Computed values

formula  space group  case  lab value  theory  calculated bandgap [eV]
Ta2ZrCN2  Pm, No. 6  in the unit cell of Ta2NbCN2  -  DFT (PBE)  0.00
GaAl5P3As3  P3m1, No. 156  -  -  PBE0@PBE  2.67
AlCu  R-3m, No. 166  -  AlCu (body-centered orthorhombic): band gap 0 eV (metallic, no gap)  AM05  0.00
HfSnO4  Cmmm, No. 65  -  -  GW (G0W0@PBE)  4.00